Calculated properties

Crystal  Space group  Case  measured  Functional  Result
SbSiTe4  C2/m  -  -  r2SCAN+rVV10  E_f 0.0 eV/atom
aluminum fluoride  Pm-3m  -  AlF3 (R-3c): band gap 11.0 eV (approximate value)  DFT-r2SCAN  theoretical VBM–CBM gap 8.7 eV
NiSb3O6  P2/c  -  -  r2SCAN+U+rVV10  magnetic moment 0.0 μB/atom
TiGa2  I4/mmm  -  -  the learned potential PET-MAD, at its own relaxed structure and not DFT's  volume after relaxation with a machine learning potential 15.79 Å³ per atom; ML-potential energy of formation for structures optimised with the same potential -0.234 eV/atom; energy relative to competing phases from a machine-learning potential at its own optimized geometries 264 meV per atom
CrRhSn2  P2_1  -  -  DFT-r2SCAN  mass density 8.98 g/cc; decomposition energy ΔEd (compound minus competing phases) 197 meV per atom; cohesive energy Ec 3.97 eV/atom; electronic DOS g(EF) 0.28 per eV per atom
iron(III) fluoride  Fd-3m  -  FeF3 (R-3c): density 3.52 g/cm³ (293 K)  r2SCAN+U  mass density 2.69 g/cc; decomposition energy ΔEd (compound minus competing phases) 31 meV per atom
Cr3MnSi4  R3  -  -  DFT-r2SCAN  mass density 5.56 g/cc; decomposition energy ΔEd (compound minus competing phases) 57 meV per atom; cohesive energy Ec 4.26 eV/atom; electronic DOS g(EF) 0.59 per eV per atom
Sb2As2Se3  R-3m  (10-14) surface plane  -  r2SCAN+D4  surface energy 0.4 J m-2
NiAlAsSe  P4/nmm  -  -  r2SCAN+rVV10  cell volume per atom 18 Å³ per atom
ZrCo3  R-3m  (10-14) surface plane  -  DFT-r2SCAN  surface energy 2.4 J m-2
SbO(AsO4)  P2_12_12_1  -  -  DFT-HSE06  theoretical VBM–CBM gap 4.0 eV
FeAl2Si  Cmcm  -  -  a learned potential, on a structure that the potential relaxed and DFT didn't  volume after relaxation with a machine-learning interatomic potential instead of DFT 13.49 Å³ per atom; formation energy from a machine-learning potential on its own relaxed structure without DFT relaxation -0.125 eV/atom; ML-potential decomposition energy (negative if stable, structure relaxed by the potential and not by DFT) 156 meV per atom
germanium disulfide  I-42d  -  -  DD-r2SCANH with spin-orbit coupling  bandgap difference (lowest direct − fundamental, DD-r2SCANH) 0.10 eV
MoP2S2  P3m1  -  -  r2SCAN+rVV10  magnetic moment 0.0 μB/atom
RbN  P4/nmm  -  -  DFT-r2SCAN  maximum atomic magnetic moment μ_max 0.15 μ_B; μ_0M_s 0.00 T; abs((N_↑ − N_↓)/(N_↑ + N_↓)) at EF 0.00 %
Zn2FeScO5  Pmc2_1  -  -  r2SCAN+U  E_f -2.3 eV/atom
Fe7OsPt8  I4/mmm  -  -  r2SCAN with spin-orbit coupling, self-consistent  magnetic anisotropy energy density K calculated self-consistently with r²SCAN 11.94 MJ/m³; MAE per magnetic atom (r2SCAN, self-consistent) 2.388 meV
Ba3Gd4O9  R32  -  -  DFT-r2SCAN  maximum altermagnetic spin splitting 0.09 eV; avg. altermagnetic splitting ΔE_avg 0.014 eV; energy gain of the most stable altermagnetic configuration over the lowest non-altermagnetic one 0.2 meV per magnetic atom
cuprous ferrite  Pca2_1  -  CuFeO2 (delafossite, R-3m): band gap 1.5 eV  r2SCAN+U  theoretical VBM–CBM gap 0.8 eV
Rb2Ba2OTe2  I4/mmm  -  -  DFT-HSE06  theoretical minimum direct band gap 3.37 eV; theoretical band gap including spin-orbit coupling 3.12 eV
Sr3MgGeP4  P2_1/c  -  -  DFT-r2SCAN  mass density 3.46 g/cc; decomposition energy ΔEd (compound minus competing phases) 52 meV per atom; cohesive energy Ec 3.75 eV/atom
Al4O5  P21/c  -  -  PET-MAD, harmonic, on a structure that the potential relaxed and DFT didn't  wavenumber of the lowest-lying q = 0 optical phonon computed with an ML potential (negative for an unstable mode) 54 cm^-1; highest Γ-point phonon frequency without LO-TO splitting (machine-learning potential) 899 cm^-1; lowest vibrational wavenumber among modes that double the unit cell (machine-learned force field, negative when imaginary) 18 cm^-1; largest imaginary phonon frequency from a machine-learning potential (given as negative, 0 if none) 0 cm^-1; MLIP maximum phonon frequency 899 cm^-1; MLIP-predicted mean phonon wavenumber 468 cm^-1
AgGeAsO6  P312  -  -  DFT-r2SCAN  magnetic moment 0.0 μB/atom
Bi2ZnFeTe5  P2/m  -  -  r2SCAN+rVV10  mass density 6.78 g/cc; decomposition energy ΔEd (compound minus competing phases) 59 meV per atom; cohesive energy Ec 2.92 eV/atom